Si(100)-(2×1), with one H on each dimer atom, etch step (*Si)2SiBr2 → the surface without it + SiBr2(g) (SiBr2 leaving; once the site has reacted with 1 HBr), 1.18 nm² cell
functional: r2SCAN+rVV10
remark: the saddle covers only part of the step
Si-Si distance at the transition state (a bond that the reaction breaks, shorter of two): 2.40 Å
Si-Si distance at the transition state (a bond that the reaction breaks, longer of two): 3.49 Å